monoclinic Mn1 O4 Ti1 (P21/c, monoclinic) was studied in HSE06 hybrid DFT, where its formation energy equals -2.39 eV/atom.